Compound & Symmetry & System & Theory & Remark & Result \\
\hline
Mo & Im3̄m & crystal surface cut parallel to the (5 5 2̄) plane, unreconstructed (110) vicinal & r²SCAN+rVV10 on rescaled PBEsol geometries & not checked against measurements & surface energy γ 3.59 J/m2 \\
pyridine adsorbed on Si(111), with one Cl on each top Si atom & - & coverage 0.87 per nm², intact & ωB97M-V//r²SCAN+rVV10 & not checked against measurements & ΔE_ads (negative means binding) -0.36 eV \\
B substituting for Si at the coincidence interface of B20 CoSi(001) with Ta-terminated WC-type TaN(0001) & - & one solute per 1.54 nm² of interface, lattice-matched at 8:21 surface cells with a 0° twist, mismatch strain of -0.5% and -1.5% taken up by TaN & PBEsol & not checked against measurements; an idealized interface, with no sites tried inside the TaN; the interface was relaxed in a higher electronic state & energy of the solute at its most stable segregation site minus that on a substitutional site in bulk CoSi -1.40 eV \\
w-CoO(0001) with a bridging OH density of 5.7 × 10¹⁴ cm⁻² (Co native oxide model) & - & reaction O-H* + MoO2Cl2 → O-MoO2Cl* + HCl at a full inhibitor layer of acetic acid (bound by AcOH + OH* → C2H3O2* + H2O; 5.7 per nm²), less one molecule per cell,, in-plane cell area 1.40 nm², pressure of the gas 10 Pa & transition-state theory on HSE06-D3(BJ)//r²SCAN+rVV10 & not checked against measurements; a higher saddle may lie on the way; with estimated vibrations & Arrhenius parameter Ea for the rate constant from the adsorbed state at 400 °C 0.83 eV; log k (base 10, k in s⁻¹) for the surface reaction from the adsorbed state at 400 °C 7.0; lg(k_rev/s⁻¹), T = 400 °C 9.5; log10 of the reaction probability per impingement at T = 400 °C 0.0 \\